Calculated properties

When the etch step *Al + *OH + HI(g) → *Al-I + H2O(g) (HI turning OH into H2O) on amorphous Al₂O₃ with a surface OH concentration of 7.2 × 10¹⁴ cm⁻² (1.11 nm² surface cell) is calculated with r²SCAN+rVV10 (remark: not checked against measurements; one patch of a glass that a learned potential made; the surface is metastable, as it has a lower form), the reactant adsorption energy before reaction (negative means binding) is -0.47 eV and the lowest reaction energy found among the sites, separated reactants to separated products is -0.41 eV. When an extra K atom in amorphous W39Si23N38 (relaxed from the largest voids, mean over sites) is calculated with PBEsol on r²SCAN geometries (remark: not checked against measurements; a learned potential made the glass; the glass settled further at some sites), the E_sol (ref. bulk K) is 0.16 eV. We ran PBEsol on r²SCAN+rVV10 geometries on an unsupported 6-cation-layer Hf₀.₅Zr₀.₅O₂ (001) slab cleaved from the antipolar Pbca phase (indexed on a 10.0 × 5.2 × 5.1 Å cell, Hf and Zr in alternate planes, bare, doped with 1 La for Hf and 1 interstitial H per 53 Å² cell, dopants in the outermost cation layer) (remark: not checked against measurements; includes a lasting rearrangement of the host) and found that its solution energy relative to hexagonal La₂O₃, H₂O and monoclinic HfO₂ is -2.261 eV per La and its change in the vacuum level difference across the slab relative to the undoped slab (surface closer to the dopants minus surface farther away) is -0.43 eV. When S on O's site next to interstitial Cu in monoclinic HfO2 (P21/c) (in its lowest form at each charge) is calculated with HSE (remark: not checked against measurements), the shift of the defect formation energy on -1.5% hydrostatic volume change, q = +1, Fermi level pinned at the valence band maximum is 154 meV, the shift of the defect formation energy on +1.5% hydrostatic volume change, q = +1, Fermi level pinned at the valence band maximum is -191 meV, the change in defect formation energy at -2% biaxial strain in the (001) plane for charge state +1, with the Fermi level at the VBM is 664 meV, the change in defect formation energy at +2% biaxial strain in the (001) plane for charge state +1, with the Fermi level at the VBM is -688 meV, the formation energy change ΔE_form at the VBM for defect charge +1 (uniaxial stress ∥ [100], -1% strain) is 6 meV and the formation energy change ΔE_form at the VBM for defect charge +1 (uniaxial stress ∥ [100], +1% strain) is -17 meV. We ran transition-state theory on PBEsol on a single Zn adatom on α-quartz SiO2(0001) with 9.7 geminal silanols per nm² (remark: the same calculation in r2SCAN+rVV10 missed its lab check on barriers; the adatom is only metastable, as it can react with the surface; the search for paths was incomplete; a saddle lies slightly off the traced path; the prefactor is assumed, and may be tenfold off; only a scale, as the barrier is under 3 kT) and found that its per-path rate constant for hopping in the lowest-barrier direction at 25 °C is 2.5e+12 s⁻¹, its per-path rate constant for hopping in the lowest-barrier direction at 100 °C is 3.8e+12 s⁻¹, its per-path rate constant for hopping in the lowest-barrier direction at 250 °C is 6.5e+12 s⁻¹ and its per-path rate constant for hopping in the lowest-barrier direction at 400 °C is 9.4e+12 s⁻¹. When Zrᵢ in monoclinic zirconium(IV) oxide (P2₁/c, #14) (overall spin moment 0 μB when the defect charge is +4, 1 μB when it is +3) is calculated with r²SCAN (remark: such energies were too low in their lab check), the E_em for electron capture at q = +4 (vertical, if radiative) is 1.18 eV and the vertical optical ionization energy, electron to the conduction band, initial charge state +3 is 2.74 eV. We ran HSE06 ΔSCF on r²SCAN+rVV10 geometries on a C atom (in C2H6Al; bonded to 3 H and Al; C-Al 2.02 Å) of reacted AlMe3 (split into C2H6Al (on O) and CH3 (on Zn)) on hydroxyl-covered wurtzite-type ZnO(0001) bearing 5.6 bridge-bonded OH groups per square nanometer (coverage 0.92 × 10¹⁴ cm⁻²) (remark: its lab check passed, but had no case like this; the slab has an unscreened polarization field; the slab's own field lowers the top's lines by roughly 0.2 eV against the substrate's; other products may be lower) and found that its C 1s binding energy (referenced to the vacuum level of the adsorbate-free surface, calibrated to one measured line) is 286.68 eV. When the band of the N-H stretch of hydrogen-bonded NH bonded to two Si (one mode per cell) at the reacting site after the step N-H* + HfBr4 → N-HfBr3* + HBr on β-Si₃N₄(0001) covered with NH₂ (6.0 nm⁻²) and NH (6.0 nm⁻²) (cell area 1.5 nm²) is calculated with GGA-PBEsol (remark: the product may have lower forms), the mean bond length ⟨r⟩ of the stretching bonds is 1.060 angstrom. We ran PBEsol on HSE06 geometries on Ru_Ti in rutile titanium(IV) oxide (P4₂/mnm, #136) (charge 0, spin 1, about D2h symmetry, nucleus: O with 1 Ru at 1.95 Å and 2 Ti at 1.99 Å, 1.95 Å from the atom with the most spin, mean of 2 alike) and found that its isotropic ¹⁷O hyperfine constant A_iso is 0.71 MHz, its axial component of the ¹⁷O hyperfine tensor, (A∥ − A_iso)/2 is 4.45 MHz, its quadrupolar coupling constant χ of oxygen-17 is -2.96 MHz and its net spin within the atom's Voronoi cell is 0.121 electrons. When the reaction Ru(CH2CHCHCH2)(PhEt)* → Ru(CH2CHCHCH)(PhEt)* + H* on Ru(10-15) precovered with 1.2 PhEt per nm² (1.69 nm² cell, PhEt: ethylbenzene) is calculated with r²SCAN+rVV10//rev-vdW-DF2 (remark: the same calculation in rev-vdW-DF2 missed its lab check on clean surfaces' barriers), the E_a,app (from the gas-phase reactant) is -5.06 eV. We ran r²SCAN on P-substituted InGaZnO₄ (R3m, 11.1% of the In sublattice, 1.4×10²¹ cm⁻³) (crystal with Ga and Zn in separate layers, periodic array of neutral dopants, at the undoped r2SCAN lattice, third-lowest competing form, site symmetry m) (remark: not checked against measurements) and found that its energy relative to the preferred form with site symmetry m is 0.96 eV, its mean bond distance between the phosphorus atom and its first neighbours is 1.788 angstrom, its min. NN distance of P is 1.782 angstrom, its maximum P–ligand bond length is 1.813 angstrom and its displacement of the P atom from its ideal lattice site is 0.02 angstrom. We ran r²SCAN on an O atom (bonded to 3 In and 1 Zn; 3.73 Å from the defect) at interstitial H (charge +1; as a hydroxyl; nearest metals Zn at 2.6 Å, In at 2.6 Å, Ga at 2.6 Å, In at 2.7 Å and Zn at 2.8 Å) in InGaZnO₄ in the amorphous phase (remark: not checked against measurements; a learned potential made the glass; includes a lasting rearrangement of the glass; without the cell's charged background, about 0.2 eV higher per unit of positive charge; with the core hole its sign may differ) and found that its initial-state contribution to the O 1s binding energy shift from the average over O atoms in the defect-free film is -0.04 eV and its initial-state chemical shift of the O 1s XPS binding energy from the same atom's defect-free value is -0.02 eV. When the reaction Si-O + HBr → Si-Br + H-O of one molecule with one Si-O bond in Hf₂Si₂O₅N₂ glass (for one representative 1.67 Å Si–O bond, attacked Si coordinated by 2 O and 2 N, leaving O by 2 Si, Si–O–Si angle 129°) is calculated with r²SCAN+rVV10 (remark: barely checked against measurements; a learned potential made the glass; other bonds change too; probably about 0.2 eV too low, to judge by coupled cluster on molecules; the search is unsure in glasses with a metal; the highest of 2 saddles; includes the molecule's move from another atom, where it may react more easily), the activation energy relative to the molecule's lowest-energy state next to the bond is 0.12 eV. We ran transition-state theory on r²SCAN+rVV10 on the reaction Ta-N + H2 → Ta-H + H-N of one molecule with one Ta-N bond in Ta₃N₅ glass (representative scissile bond of 2.18 Å, attacked Ta center 6-fold coordinated by N, departing N 3-fold by Ta, angled 92° and 95° from that bond) (remark: not checked against measurements; a learned potential made the glass; includes the molecule's move from another atom, where it may react more easily; the attacked bond doesn't fully break; no tunnelling or back reaction) and found that its log10 of the frequency factor in s⁻¹ at 25 °C, zero-point term included is 14.1, its log10 of the frequency factor in s⁻¹ at 400 °C, zero-point term included is 13.5 and its log10 of the frequency factor in s⁻¹ at 900 °C, zero-point term included is 13.2. When a V_O defect in the vicinity of the interface between HfO₂/SiO₂ and Si₀.₇₅Ge₀.₂₅(001) coherently strained to Si (0.3 Å into the Si0.75Ge0.25 from interface 1, the upper (001) face of Si0.75Ge0.25 against SiO2, total charge 0, reaction: Si-Si + H2S → Si-SH + H-Si) is calculated with HISS (remark: one path at one site in one model; an end point may not be fully relaxed; more than one step, with one saddle converged; not checked against measurements), the transition-state energy, E_TS, with the bare neutral site and H₂S in the gas phase as the energy zero is 1.37 eV. When the ligand transfer F* + Si(CH3)4 → CH3* + SiF(CH3)3, which hands CH3 to the added Ga atom (originally bonded to 6 F) on GaF3(01-12) with one added GaF3 unit (2.01 nm² cell) is calculated with ωB97M-V//r²SCAN+rVV10 (remark: not checked against measurements; a surface atom is also pulled from its site), the energy change from the separated reactants to the products as adsorbed, desorption not included is -2.19 eV.